Calculations on scheelite-type ErAsO4 with GGA-PBEsol yield a ρ of 7.436 g/cm³, an average nearest-neighbor distance of 1.811 Å, a unit-cell parameter a of 4.975 Å, a unit cell dimension c of 11.05 Å and an average distance from the Er site to its 8 nearest neighbors of 2.338 Å. Calculations on La2PdNiSn2 [P-6m2] with GGA-PBEsol yield a ρ of 8.053 g/cm³, an average nearest-neighbor distance of 2.873 Å, a unit-cell parameter a of 4.644 Å, a unit cell dimension c of 7.511 Å and an average distance from the Sn site to its 3 nearest neighbors of 2.681 Å. With r²SCAN, we obtain for Sc4AgNi2Hg [R-3m] a ρ of 6.909 g/cm³, an average nearest-neighbor distance of 2.832 Å, a unit-cell parameter a of 4.683 Å, a unit cell dimension c of 23.00 Å and an average distance from the Hg site to its 8 nearest neighbors of 2.891 Å. Calculations on Ti4ZrSe10 [P-3m1] with r2SCAN+D3(BJ) yield a ρ of 5.268 g/cm³, an average nearest-neighbor distance of 2.578 Å, a unit-cell parameter a of 3.593 Å, a unit cell dimension c of 30.23 Å and an average distance from the Zr site to its 6 nearest neighbors of 2.653 Å. Calculations on In3Ga4AlP8 [Pm] with r²SCAN yield a ρ of 4.188 g/cm³, an average nearest-neighbor distance of 2.394 Å, a unit-cell parameter a of 6.546 Å, a b-axis length of 3.960 Å, a unit cell dimension c of 13.74 Å and an interaxial angle β in the conventional cell of 90.03 °. With GGA-PBEsol, we obtain for FeCo3N [Pm-3m] (-1.2% uniaxial strain along [110]) a ρ of 8.222 g/cm³, an average nearest-neighbor distance of 1.986 Å, a minimum first-shell distance around N of 1.836 Å, a first-shell N bond distance (max.) of 1.847 Å and an average transverse strain of 0.371 %. Calculations on Ba2ZnBi2 [Cmc21] with HSE yield a ρ of 6.533 g/cm³, an average nearest-neighbor distance of 3.145 Å, a unit-cell parameter a of 4.907 Å, a b-axis length of 18.34 Å, a unit cell dimension c of 8.563 Å and an average distance from the Zn site to its 4 nearest neighbors of 2.966 Å. Calculations on La3Pd4Hg4 [Immm] with r²SCAN yield a ρ of 10.67 g/cm³, an average nearest-neighbor distance of 2.849 Å, a unit-cell parameter a of 4.208 Å, a b-axis length of 8.038 Å, a unit cell dimension c of 15.13 Å and an average distance from the Hg site to its 10 nearest neighbors of 3.116 Å. With r²SCAN, we obtain for CuAl3 [P63/mmc] a ρ of 3.896 g/cm³, an average nearest-neighbor distance of 2.493 Å, a unit-cell parameter a of 4.301 Å, a unit cell dimension c of 7.690 Å and an average distance from the Cu site to its 11 nearest neighbors of 2.672 Å. Calculations on Li2ScRuO6 [Fm-3m] with GGA-PBEsol yield a ρ of 3.623 g/cm³, an average nearest-neighbor distance of 2.051 Å, a unit-cell parameter a of 7.770 Å and an average distance from the Li site to its 12 nearest neighbors of 2.749 Å. With HSE, we obtain for CaLa2TiO6 [R-3] a ρ of 5.645 g/cm³, an average nearest-neighbor distance of 2.074 Å, a unit-cell parameter a of 5.849 Å, a unit cell dimension c of 13.75 Å and an average distance from the Ti site to its 6 nearest neighbors of 1.963 Å. With GGA-PBEsol, we obtain for NaLi2LuP2 [P-3m1] a ρ of 4.503 g/cm³, an average nearest-neighbor distance of 2.549 Å, a unit-cell parameter a of 4.104 Å, a unit cell dimension c of 6.920 Å and an average distance from the Lu site to its 6 nearest neighbors of 2.841 Å. Calculations on BaV2SnO6 [P4/mmm] with r²SCAN yield a ρ of 6.369 g/cm³, an average nearest-neighbor distance of 2.097 Å, a unit-cell parameter a of 3.898 Å, a unit cell dimension c of 7.788 Å and an average distance from the V site to its 6 nearest neighbors of 1.948 Å. As measured, unstrained CrSi (P213) has a density of 5.43 g/cm³ (pycnometry). Calculations on FeSi-type CrSi (-1.5% biaxial strain in the (110) plane) with r²SCAN yield a ρ of 5.730 g/cm³, an average nearest-neighbor distance of 2.272 Å, a minimum first-shell distance around Cr of 2.261 Å, a first-shell Cr bond distance (max.) of 2.829 Å and a strain perpendicular to the (110) plane of 1.050 %. Calculations on CaBaTi2O6 [P4mm] with r²SCAN yield a ρ of 5.019 g/cm³, a unit-cell parameter a of 3.912 Å and an average distance from the Ba site to its 8 nearest neighbors of 2.779 Å. Calculations on C7H6N4Te [P-1] with rVV10 yield a ρ of 2.255 g/cm³, an average nearest-neighbor distance of 1.256 Å, a unit-cell parameter a of 3.938 Å, a b-axis length of 8.116 Å, a unit cell dimension c of 12.86 Å and an average distance from the Te site to its 2 nearest neighbors of 2.073 Å. Calculations on SbSe2 [P-3m1] with r2SCAN+D3(BJ) yield a ρ of 5.870 g/cm³, an average nearest-neighbor distance of 2.772 Å, a unit-cell parameter a of 3.837 Å, a unit cell dimension c of 6.204 Å and a minimum distance from Sb to any other atom of 2.772 Å. Calculations on Mg4Ge3Se5Te2 [R3m] with r²SCAN yield a ρ of 5.014 g/cm³, an average nearest-neighbor distance of 2.811 Å, a unit-cell parameter a of 4.016 Å, a unit cell dimension c of 68.67 Å and an average distance from the Ge site to its 6 nearest neighbors of 2.875 Å. Calculations on InAu2Sb [P-1] with r²SCAN yield a ρ of 11.82 g/cm³, an average nearest-neighbor distance of 2.803 Å, a unit-cell parameter a of 7.248 Å, a b-axis length of 7.302 Å and a unit cell dimension c of 7.767 Å. With r2SCAN+rVV10, we obtain for FeSnPb2O6 [R-3] (R-3 order with 100% unlike pairs) a ρ of 7.450 g/cm³, an average nearest-neighbor distance of 2.015 Å, a unit-cell parameter a of 5.279 Å and a unit cell dimension c of 37.96 Å. With r²SCAN, we obtain for Cu4InSn2Sb [Pmm2] a ρ of 8.303 g/cm³, an average nearest-neighbor distance of 2.579 Å, a unit-cell parameter a of 3.819 Å, a b-axis length of 4.069 Å, a unit cell dimension c of 9.373 Å and an average distance from the Cu site to its 9 nearest neighbors of 2.734 Å. Measurements on unstrained CoSi (cubic, P213) find a density of 6.6 g/cm³. With r²SCAN, we obtain for B20 CoSi (-3% biaxial strain in the (110) plane) a ρ of 7.119 g/cm³, an average nearest-neighbor distance of 2.251 Å, a minimum first-shell distance around Co of 2.238 Å, a first-shell Co bond distance (max.) of 2.759 Å and a strain perpendicular to the (110) plane of 2.466 %. With r²SCAN, we obtain for CaYB2S6 [R-3] a ρ of 2.496 g/cm³, an average nearest-neighbor distance of 2.004 Å, a unit-cell parameter a of 6.159 Å, a unit cell dimension c of 20.84 Å and a first-shell ⟨d⟩ at the S site of 1.807 Å. With r²SCAN, we obtain for Y3MnFeSb3O14 [R-3m] a ρ of 5.920 g/cm³, an average nearest-neighbor distance of 2.021 Å, a unit-cell parameter a of 7.385 Å, a unit cell dimension c of 17.22 Å and an average distance from the Y site to its 8 nearest neighbors of 2.426 Å. With GGA-PBEsol, we obtain for PtAu5 [P-62m] a ρ of 19.61 g/cm³, a unit-cell parameter a of 4.916 Å and a unit cell dimension c of 4.772 Å. Calculations on CsMnFeCl6 [P312] with GGA-PBEsol (remark: not the ground state) yield a ρ of 2.850 g/cm³, an average nearest-neighbor distance of 2.515 Å, a unit-cell parameter a of 6.311 Å, a unit cell dimension c of 7.710 Å and an average distance from the Fe site to its 6 nearest neighbors of 2.395 Å. Calculations on TiNb5B3 [R3] with r²SCAN yield a ρ of 6.885 g/cm³, an average nearest-neighbor distance of 2.244 Å, a unit-cell parameter a of 5.503 Å, a unit cell dimension c of 15.03 Å and an average distance from the B site to its 6 nearest neighbors of 2.251 Å. Calculations on Ti3ZrIn2C2 [P-3m1] with r²SCAN yield a ρ of 6.377 g/cm³, an average nearest-neighbor distance of 2.379 Å, a unit-cell parameter a of 3.195 Å, a unit cell dimension c of 28.77 Å and an average distance from the Ti site to its 3 nearest neighbors of 2.140 Å. Calculations on Ni3Pt5Si4 [C2] with r²SCAN yield a ρ of 12.26 g/cm³, an average nearest-neighbor distance of 2.359 Å, a unit-cell parameter a of 7.737 Å, a b-axis length of 11.37 Å, a unit cell dimension c of 5.467 Å and an interaxial angle β in the conventional cell of 134.6 °. In experiments on unstrained Hf3N4 (cubic (c-Hf3N4), I-43d), the density is 13.06 g/cm³. With HSE, we obtain for c-Hf3N4 (-3% biaxial strain in the (110) plane) a ρ of 13.50 g/cm³, an average nearest-neighbor distance of 2.154 Å, a minimum first-shell distance around Hf of 2.140 Å, a first-shell Hf bond distance (max.) of 2.619 Å and a strain perpendicular to the (110) plane of 3.080 %. Calculations on W2S3Se [R3m] with r2SCAN+D3(BJ) yield a ρ of 8.087 g/cm³, an average nearest-neighbor distance of 2.426 Å, a unit-cell parameter a of 3.200 Å, a unit cell dimension c of 75.39 Å and an average distance from the W site to its 6 nearest neighbors of 2.436 Å. With r2SCAN+D3(BJ), we obtain for CSe2 [P42/mnm] a ρ of 3.040 g/cm³, an average nearest-neighbor distance of 1.693 Å and a first-shell ⟨d⟩ at the Se site of 1.693 Å.